Calculated properties

the reaction SiH3Cl* → SiH3* + Cl* on Si-terminated CoSi2(111) precovered with 3.4 acac per nm², 1.49 nm² cell, acac: acetylacetonate; harmonic transition-state theory on r2SCAN+rVV10//rev-vdW-DF2 (remark: the same calculation in rev-vdW-DF2 missed its lab check on clean surfaces' barriers; the layer has a lower arrangement that the search missed; the surface itself rearranges; the layer rearranges into a higher form than its reference, and a lower one may exist; only an estimate, as no saddle converged); log10 k_fwd (s⁻¹) at 200 °C 3.0; log10 k_fwd (s⁻¹) at 300 °C 4.3; log10 k_fwd (s⁻¹) at 400 °C 5.3; log10 of the reactive sticking probability at 300 °C, assuming no blocking by the layer -8.7
dissociation of adsorbed CH3CH2OH into adsorbed CH2CH2OH and H on the Ru(0001) surface precovered with 1.9 MeCp ligands per nm², surface cell area 1.59 nm²; harmonic transition-state theory on r2SCAN+rVV10//rev-vdW-DF2 (remark: the same calculation in rev-vdW-DF2 missed its lab check on clean surfaces' barriers); log10 k_fwd (s⁻¹) at 200 °C 3.8; log10 k_fwd (s⁻¹) at 300 °C 5.2; log10 k_fwd (s⁻¹) at 400 °C 6.3; 300 °C reverse rate constant per site at unit coverages, log10(k/s⁻¹) 3.2
reaction Ir(EtCp)(cod)* + O* → Ir(cyclo[CCH2CH2CHCHCH2CH2CH])(EtCp)* + OH* on Ir(111) precovered with 5.0 O per nm², 1.61 nm² cell, cod: 1,5-cyclooctadiene; harmonic transition-state theory on rev-vdW-DF2 (remark: this method missed its lab check on clean surfaces' barriers; a lower path, on which other bonds change too, may exist; only an estimate, as no saddle converged; may be too fast, as any rise to the separated fragments isn't counted); log₁₀(k_1/s⁻¹), forward step, per site with θ = 1 for each adsorbed reactant, T = 200 °C 4.0; log₁₀(k_1/s⁻¹), forward step, per site with θ = 1 for each adsorbed reactant, T = 300 °C 5.5; log₁₀(k_1/s⁻¹), forward step, per site with θ = 1 for each adsorbed reactant, T = 400 °C 6.5
reaction Mo(N(CH3)2)2* + H* → Mo(N(CH3)2)* + HN(CH3)2* on Mo/Si-terminated tetragonal MoSi2(110); harmonic transition-state theory on r2SCAN+rVV10//rev-vdW-DF2 (remark: the same calculation in rev-vdW-DF2 missed its lab check on barriers; the saddle is only one stage's, and another may be higher; DFT didn't follow the whole path); log₁₀(k_1/s⁻¹), forward step, per site with θ = 1 for each adsorbed reactant, T = 200 °C -1.4; log₁₀(k_1/s⁻¹), forward step, per site with θ = 1 for each adsorbed reactant, T = 300 °C 1.1; log₁₀(k_1/s⁻¹), forward step, per site with θ = 1 for each adsorbed reactant, T = 400 °C 2.9; 300 °C reverse rate constant per site at unit coverages, log10(k/s⁻¹) 7.4
reaction Hf(cyclo[CCHCHCHCH])Cp(NH)Cl* → Hf(cyclo[CCHCHCHCH])(NH)Cl* + (Cp)* on Hf/N-terminated HfN(100); harmonic transition-state theory on optB88-vdW//rev-vdW-DF2 (remark: the same calculation in rev-vdW-DF2 missed its lab check on barriers); log10 k_fwd (s⁻¹) at 200 °C -2.0; log10 k_fwd (s⁻¹) at 300 °C 0.6; log10 k_fwd (s⁻¹) at 400 °C 2.4; 300 °C reverse rate constant per site at unit coverages, log10(k/s⁻¹) -3.1
amidinate ligand transfer to the Al/Ru-terminated RuAl(110) surface (AlH(Me-amd)* → AlH* + Me-amd*), Me-amd: N,N'-dimethylacetamidinate; harmonic transition-state theory on RPBE//rev-vdW-DF2 (remark: only an estimate, as no saddle converged); log10 k_fwd (s⁻¹) at 200 °C -9.7; log10 k_fwd (s⁻¹) at 300 °C -6.2; log10 k_fwd (s⁻¹) at 400 °C -3.7; 300 °C reverse rate constant per site at unit coverages, log10(k/s⁻¹) 6.8
reaction Al(CH3)2Cl* → Al(CH3)2* + Cl* on Al-terminated Al3Ti(110) precovered with 10.0 Cl per nm², surface cell area 1.4 nm²; harmonic transition-state theory on r2SCAN+rVV10//rev-vdW-DF2 (remark: the same calculation in rev-vdW-DF2 missed its lab check on clean surfaces' barriers; the surface itself rearranges; the layer rearranges into a lower form than its reference; an adsorbed state may be short-lived; counts from the reactant's rearranged layer; may include a further rebuilding of the surface; may be too fast, as any rise to the separated fragments isn't counted; the reactant is unbound in this method, so this means little); log10 k_fwd (s⁻¹) at 200 °C 11.4; log10 k_fwd (s⁻¹) at 300 °C 11.6; log10 k_fwd (s⁻¹) at 400 °C 11.8
reaction Ni(CH2CHCH2)2* → Ni(CH2CHCH2)* + CH2CHCH2* on Ni-terminated δ-Ni2Si(100) (axes b < a < c) precovered with 2.9 CH2CHCH2 per nm², surface cell area 1.05 nm²; harmonic transition-state theory on rev-vdW-DF2 (remark: this method missed its lab check on clean surfaces' barriers; the saddle has no imaginary mode on a rigid slab; may be too fast, as any rise to the separated fragments isn't counted); log10 k_fwd (s⁻¹) at 200 °C 4.1; log10 k_fwd (s⁻¹) at 300 °C 5.6; log10 k_fwd (s⁻¹) at 400 °C 6.7; log10 of the reactive sticking probability at 300 °C, assuming no blocking by the layer -5.3
reaction Al(iPr-amd)(CH3)* → Al(CH3)* + iPr-amd* on Al/Cu-terminated η2-CuAl(001) (axes b < c < a), iPr-amd: N,N'-diisopropylacetamidinate; harmonic transition-state theory on RPBE//rev-vdW-DF2 (remark: the barrier may be far too high, as the path may not begin at the reactant's lowest pose); log10 k_fwd (s⁻¹) at 200 °C 2.8; log10 k_fwd (s⁻¹) at 300 °C 4.9; log10 k_fwd (s⁻¹) at 400 °C 6.4; 300 °C reverse rate constant per site at unit coverages, log10(k/s⁻¹) -0.6
the reaction Al(C2H5)3Br* + ZrBr3* → Al(C2H5)2Br* + Zr(C2H5)Br3* on Al-terminated D023-ZrAl3(110); harmonic transition-state theory on r2SCAN+rVV10//rev-vdW-DF2 (remark: the same calculation in rev-vdW-DF2 missed its lab check on barriers); log₁₀(k_1/s⁻¹), forward step, per site with θ = 1 for each adsorbed reactant, T = 200 °C 8.5; log₁₀(k_1/s⁻¹), forward step, per site with θ = 1 for each adsorbed reactant, T = 300 °C 9.1; log₁₀(k_1/s⁻¹), forward step, per site with θ = 1 for each adsorbed reactant, T = 400 °C 9.6; 300 °C reverse rate constant per site at unit coverages, log10(k/s⁻¹) -0.3
reaction Cu(hfac)(cod)* → Cu(hfac)* + cod* on Al-terminated θ-CuAl2(001) precovered with 15.9 Al per nm², 1.83 nm² cell, cod: 1,5-cyclooctadiene, hfac: hexafluoroacetylacetonate; harmonic transition-state theory on optB88-vdW//rev-vdW-DF2 (remark: the same calculation in rev-vdW-DF2 missed its lab check on clean surfaces' barriers; the surface itself rearranges; the saddle has no imaginary mode on a rigid slab; may be too fast, as any rise to the separated fragments isn't counted); log10 k_fwd (s⁻¹) at 200 °C 6.8; log10 k_fwd (s⁻¹) at 300 °C 7.9; log10 k_fwd (s⁻¹) at 400 °C 8.7
SiCH3* + H* → CH4* + Si* on Pt(111); harmonic transition-state theory on RPBE//rev-vdW-DF2; log₁₀(k_1/s⁻¹), forward step, per site with θ = 1 for each adsorbed reactant, T = 200 °C -10.3; log₁₀(k_1/s⁻¹), forward step, per site with θ = 1 for each adsorbed reactant, T = 300 °C -6.2; log₁₀(k_1/s⁻¹), forward step, per site with θ = 1 for each adsorbed reactant, T = 400 °C -3.4; 300 °C reverse rate constant per site at unit coverages, log10(k/s⁻¹) -1.4
*Ni(CH2CHCH2)2 → *Ni(CH2CHCH2) + *CH2CHCH2 on the Al-terminated (100) facet of NiAl; harmonic transition-state theory on optB88-vdW//rev-vdW-DF2 (remark: the same calculation in rev-vdW-DF2 missed its lab check on barriers); log10 k_fwd (s⁻¹) at 200 °C 13.0; log10 k_fwd (s⁻¹) at 300 °C 13.1; log10 k_fwd (s⁻¹) at 400 °C 13.1; 300 °C reverse rate constant per site at unit coverages, log10(k/s⁻¹) 2.7; log10 of the reactive sticking coefficient at 300 °C 0.0
Cl loss from adsorbed SiHCl3 to give SiHCl2* and Cl* on the Ni/Si termination of NiSi(111) after preadsorption of 1.7 CH2CHCH2/nm², surface cell area 1.16 nm²; harmonic transition-state theory on RPBE//rev-vdW-DF2 (remark: the saddle is mainly another motion than the bond's breaking; the reactant is unbound in this method, so this means little); log10 k_fwd (s⁻¹) at 200 °C 5.2; log10 k_fwd (s⁻¹) at 300 °C 6.3; log10 k_fwd (s⁻¹) at 400 °C 7.1
the reaction Rh(acac)(cod)* + O* → Rh(CH3C(O)CHC(CH2)O)(cod)* + OH* on Rh(211) precovered with 7.9 O per nm², 1.78 nm² cell, acac: acetylacetonate, cod: 1,5-cyclooctadiene; harmonic transition-state theory on optB88-vdW//rev-vdW-DF2 (remark: the same calculation in rev-vdW-DF2 missed its lab check on clean surfaces' barriers; the surface itself rearranges; the layer rearranges into a higher form than its reference, and a lower one may exist; the barrier may be too high, as the path starts above the reactants' lowest state; may be too fast, as any rise to the separated fragments isn't counted); log₁₀(k_1/s⁻¹), forward step, per site with θ = 1 for each adsorbed reactant, T = 200 °C -7.3; log₁₀(k_1/s⁻¹), forward step, per site with θ = 1 for each adsorbed reactant, T = 300 °C -3.8; log₁₀(k_1/s⁻¹), forward step, per site with θ = 1 for each adsorbed reactant, T = 400 °C -1.4
surface reaction NH3* + I* → NH2* + HI* on ScSi(010) (setting c < a < b) with a mixed Sc/Si surface termination; harmonic transition-state theory on rev-vdW-DF2 (remark: this method missed its lab check on barriers; a lower path, on which other bonds change too, may exist); log₁₀(k_1/s⁻¹), forward step, per site with θ = 1 for each adsorbed reactant, T = 200 °C -9.2; log₁₀(k_1/s⁻¹), forward step, per site with θ = 1 for each adsorbed reactant, T = 300 °C -5.3; log₁₀(k_1/s⁻¹), forward step, per site with θ = 1 for each adsorbed reactant, T = 400 °C -2.6; 300 °C reverse rate constant per site at unit coverages, log10(k/s⁻¹) 9.0
elementary step *SiBrI → *SiBr + *I on the Si/Ti-terminated (131) facet of TiSi2 (C54 structure, a < b < c); harmonic transition-state theory on rev-vdW-DF2 (remark: this method missed its lab check on barriers; a bond is so stretched that an adsorbate may be little more than its pieces; the saddle has no imaginary mode on a rigid slab; further bonds break past the saddle); log10 k_fwd (s⁻¹) at 200 °C 9.9; log10 k_fwd (s⁻¹) at 300 °C 10.6; log10 k_fwd (s⁻¹) at 400 °C 11.1
the reaction SiH3CH3* → CH3* + SiH3* on Si-terminated tetragonal WSi2(112) precovered with 8.0 Cl per nm², 1.24 nm² cell; harmonic transition-state theory on RPBE//rev-vdW-DF2 (remark: the surface itself rearranges; the layer rearranges into a lower form than its reference; the layer has a lower arrangement that the search missed; counts from the reactant's rearranged layer; the top may be too high, as its layer is in a higher form than the reactant's; may include a further rebuilding of the surface; only an estimate, as no saddle converged; the reactant is unbound in this method, so this means little); log10 k_fwd (s⁻¹) at 200 °C -35.0; log10 k_fwd (s⁻¹) at 300 °C -27.1; log10 k_fwd (s⁻¹) at 400 °C -21.6
reaction Al(N(CH3)2)2(Cp)* → Al(N(CH3)2)2* + (Cp)* on Al-terminated Ni2Al3(10-11); harmonic transition-state theory on RPBE//rev-vdW-DF2 (remark: an adsorbate's ring lies on the surface, and has nearly left its metal); log10 k_fwd (s⁻¹) at 200 °C 7.1; log10 k_fwd (s⁻¹) at 300 °C 8.2; log10 k_fwd (s⁻¹) at 400 °C 9.0
surface reaction CH3CH2I* → C2H5* + I* on the (110) face of molybdenum with 1.1 preadsorbed C6H5CH3 per nm², surface cell area 1.75 nm²; harmonic transition-state theory on r2SCAN+rVV10//rev-vdW-DF2 (remark: the same calculation in rev-vdW-DF2 missed its lab check on clean surfaces' barriers; further bonds break past the saddle); log10 k_fwd (s⁻¹) at 200 °C 12.3; log10 k_fwd (s⁻¹) at 300 °C 12.4; log10 k_fwd (s⁻¹) at 400 °C 12.4; 300 °C reverse rate constant per site at unit coverages, log10(k/s⁻¹) -7.7
TaCl* → Ta* + Cl* on Al3Ta(110), Al termination, C precoverage 8.6 nm⁻², surface cell area 1.4 nm²; harmonic transition-state theory on optB88-vdW//rev-vdW-DF2 (remark: the same calculation in rev-vdW-DF2 missed its lab check on clean surfaces' barriers; the surface itself rearranges; the layer has a lower arrangement that the search missed; the saddle has no imaginary mode on a rigid slab; may include a further rebuilding of the surface); log10 k_fwd (s⁻¹) at 200 °C 3.5; log10 k_fwd (s⁻¹) at 300 °C 5.0; log10 k_fwd (s⁻¹) at 400 °C 6.1
the reaction Al(CH3CH(CH2)CH3)(EtCp)* → Al(EtCp)* + CH3CH(CH2)CH3* on Al/Ir-terminated IrAl(110); harmonic transition-state theory on r2SCAN+rVV10//rev-vdW-DF2 (remark: the same calculation in rev-vdW-DF2 missed its lab check on barriers; an adsorbate's ring lies on the surface, and has nearly left its metal; a much lower path may exist); log10 k_fwd (s⁻¹) at 200 °C -4.8; log10 k_fwd (s⁻¹) at 300 °C -1.5; log10 k_fwd (s⁻¹) at 400 °C 0.8
reaction Al(CH3)3I* + Cu* → Al(CH3)2I* + Cu(CH3)* on Cu(111); harmonic transition-state theory on rev-vdW-DF2 (remark: this method missed its lab check on barriers; an adsorbate has partly split; the path may rise further; only an estimate, as no saddle converged); log₁₀(k_1/s⁻¹), forward step, per site with θ = 1 for each adsorbed reactant, T = 200 °C 6.4; log₁₀(k_1/s⁻¹), forward step, per site with θ = 1 for each adsorbed reactant, T = 300 °C 7.2; log₁₀(k_1/s⁻¹), forward step, per site with θ = 1 for each adsorbed reactant, T = 400 °C 7.7
splitting of surface-bound SiH2Cl2 into adsorbed SiH2Cl and one chlorine adatom on the silicon-terminated (110) face of Mo3Si precovered with 14.8 fluorine atoms per square nanometer, surface cell area 1.35 nm²; harmonic transition-state theory on optB88-vdW//rev-vdW-DF2 (remark: the same calculation in rev-vdW-DF2 missed its lab check on clean surfaces' barriers; the surface itself rearranges; the layer rearranges into a lower form than its reference; it may split as it lands; the layer has a lower arrangement that the search missed; counts from the reactant's rearranged layer; the top may be too high, as its layer is in a higher form than the reactant's; may include a further rebuilding of the surface); log10 k_fwd (s⁻¹) at 200 °C -14.6; log10 k_fwd (s⁻¹) at 300 °C -10.0; log10 k_fwd (s⁻¹) at 400 °C -6.8
H atom transfer from adsorbed CHNH2 to the Si-terminated Mo5Si3(110) surface, leaving CNH2*; harmonic transition-state theory on r2SCAN+rVV10//rev-vdW-DF2 (remark: the same calculation in rev-vdW-DF2 missed its lab check on barriers); log10 k_fwd (s⁻¹) at 200 °C 7.9; log10 k_fwd (s⁻¹) at 300 °C 9.0; log10 k_fwd (s⁻¹) at 400 °C 9.8; 300 °C reverse rate constant per site at unit coverages, log10(k/s⁻¹) 3.5